Simulation summary

GaCuC4P3N (space group R3m); DFT-HSE06 (remark: doubtful: it includes the strain energy of another functional's geometry); ΔH_mix relative to CuGaC4N4 (P-43m) and CuGaC4P4 (P-43m) -27.74 meV atom⁻¹
GaCuC4PN3 (space group R3m); DFT-PBEsol (remark: doubtful: the cell and its end members may not have kept one structure); ΔH_mix relative to CuGaC4N4 (P-43m) and CuGaC4P4 (P-43m) -29.44 meV atom⁻¹